Within N12-SX, Cd$_2$Cu$_4$S$_2$Se$_6$SiSn in Cm (remark: doubtful: it includes the strain energy of another functional's geometry) is found to have a Cu$_2$CdSnSSe$_3$–Cu$_2$CdSiSSe$_3$ mixing energy (Cm endmembers as reference) of 8.135 meV per atom.